## La7Rh3 in P63mc
r2SCAN results
resistivity at 300 K: 300 μΩ cm

## Al4 Ba1 in I4/mmm
r2SCAN results
resistivity at 300 K: 24 μΩ cm

## Au3 Sc1 in Pmmn
PBEsol+SOC results
resistivity at 300 K: 18 μΩ cm

## La1 Mg1 Pt4 in F-43m
PBEsol+SOC results
resistivity at 300 K: 47 μΩ cm

## Zr4BN3 in Pm-3m
r2SCAN results
resistivity at 300 K: 24 μΩ cm

## fcc Cu
r2SCAN results
resistivity at 300 K: 2 μΩ cm
measured: resistivity 1.7 μΩ cm (fcc, bulk)

## Al1 Fe3 in Immm
PBEsol results
resistivity at 300 K: 25 μΩ cm
measured: Al1 Fe3 (Fm-3m): resistivity 80 μΩ cm

## Fe7Ir in P4/mmm
PBEsol results
resistivity at 300 K: 15 μΩ cm